First-principles data

DFT-r2SCAN run on monoclinic Bi2 O7 Te2(1 1 1̄) (C2/m), BiO₂-terminated, with Te beneath, from the bulk band edges finished: ionization energy = 5.45 eV
r2SCAN+rVV10 run on orthorhombic In2 P4 Sr3(1 0 0) (Pnnm), terminated by half a plane of Sr, with In beneath, from the bulk band edges finished: ionization energy = 3.45 eV
DFT-HSE06 run on tetragonal Be1 Mg1 Te2(1 0 1) (I4̄2d), terminated by half a plane of Te, with Be beneath, from the bulk band edges finished: ionization energy = 6.66 eV
DFT-HSE06 run on monoclinic La2 O9 Si1 Ti2(1 1 2̄) (C2/m), O-terminated, with O and 2 O beneath, from the bulk band edges finished: ionization energy = 7.46 eV